With GGA-PBEsol, we obtain for the MnP-type platinum monosilicide(001) surface (5.9 Å thin film) a surface formation energy of 1.70 J m⁻².